First-principles data

DFT-r2SCAN run on DyMn12 in I-4m2 finished: net moment without 4f moments = 0.00 μB per formula unit
r2SCAN+U run on Ho2Fe2O7 in Fd-3m (remark: 4f levels left out) finished: net moment without 4f moments = 8 μB per formula unit, magnetisation without 4f moments = 0.75 T, spin polarisation at Fermi level percent without 4f moments = 100
DFT-r2SCAN run on hcp holmium in P6_3/mmc finished: net moment without 4f moments = 0.59 μB per formula unit, magnetisation without 4f moments = 0.22 T, spin polarisation at Fermi level percent without 4f moments = -1
DFT-r2SCAN run on ErMnNi4 in F-43m finished: net moment without 4f moments = 5.62 μB per formula unit, magnetisation without 4f moments = 0.82 T, spin polarisation at Fermi level percent without 4f moments = -72
DFT-r2SCAN run on Tm2Mn3Si5 in P4/mnc finished: net moment without 4f moments = 1.68 μB per formula unit, magnetisation without 4f moments = 0.13 T, spin polarisation at Fermi level percent without 4f moments = 12
DFT-r2SCAN run on Er2FeC4 in Ibam finished: net moment without 4f moments = 0.00 μB per formula unit
DFT-r2SCAN run on Tb2Fe17N3 in R-3m finished: net moment without 4f moments = 44.35 μB per formula unit, magnetisation without 4f moments = 1.88 T, spin polarisation at Fermi level percent without 4f moments = 11
r2SCAN+U run on K2NiF4-type Pr2NiO4 finished: net moment without 4f moments = 0.00 μB per formula unit
r2SCAN+U run on Er2Cu(SO4)2(TeO3)2 in P-1 finished: net moment without 4f moments = 0.00 μB per formula unit
r2SCAN+U run on PmMnO3 in Pnma finished: net moment without 4f moments = 4 μB per formula unit, magnetisation without 4f moments = 0.78 T
DFT-r2SCAN run on HoCo3Cu2 in P6/mmm finished: net moment without 4f moments = 0.00 μB per formula unit
r2SCAN+U run on HoCoB5O10 in P2_1/c finished: net moment without 4f moments = 3 μB per formula unit, magnetisation without 4f moments = 0.23 T